formula  space group  system  theory  remark  computed band gap [eV]  measured
Bi5InO6(NO3)4F2  P2, no. 3  -  HSE06  -  3.83  -
Sr4Ti3Nb2O15  R-3m, no. 166  -  r²SCAN  -  2.13  -
Li8PbHg4Sn3Te16  Pm, no. 6  -  HSE06  -  1.04  -
Gd5IrSb4  I4/m  -  r2SCAN+rVV10  without spin-orbit coupling  0.06  -
Si3O4  C2, no. 5  -  HSE06  -  4.41  -
Th7Sc3Pt7Au3Pb7Sn3  R3m, no. 160  start: r²SCAN  GW (G₀W₀@r2SCAN)  -  0.51  -
CaPbSiO5  C2/c, no. 15  -  r²SCAN  -  2.37  -
Rh2Ge3Te3  Cc, no. 9  -  HSE06  -  0.00  -
ZrGeO4  I41/a, no. 88  -  G0W0 with spin-orbit coupling  -  6.33  -
La15AgO24  I4/m, no. 87  -  HSE06  -  2.55  -
Tc3As7  Im-3m, no. 229  -  HSE06  -  0.00  -
TlDyTe2  R-3m, no. 166  -  r2SCAN+rVV10  4f levels left out  0.73  -
BaMg16Zn15Te32  C2, no. 5  -  HSEsol  -  2.41  -
ordered Mg0.5Zn0.5O  Pmc21, no. 26  -  DD-r2SCANH with spin-orbit coupling  -  5.37  Mg0.5Zn0.5O (alloy): band gap 4.5 eV (film)
ordered CuGaW1.5Mo0.5O8  P1, no. 1  -  HSE06  -  1.77  -
cubic CaGeO3 perovskite  -  -  HSE06  -  2.89  -
Lu2Bi2Te2O9Cl2  P1, no. 1  -  r2SCAN+U  -  2.25  -
KNaHfGeO5  P21  -  DD-RSH-CAM with spin-orbit coupling  -  7.10  -
Nb4N5  P-3m1  -  r²SCAN  -  0.00  -
Ir3CdSn4  Pmn21, no. 31  -  LDA  -  0.00  -
CsAc2CuTeSe3  Cmcm  -  HSE06  -  2.14  -
Sr15LaTi7IrO32  Pm, no. 6  -  r2SCANh  -  2.22  -
CuBe2AlO4  P-3m1  -  DD-r2SCANH with spin-orbit coupling  -  4.48  -
AlTe  P-3m1  -  r2SCAN+rVV10  -  1.13  -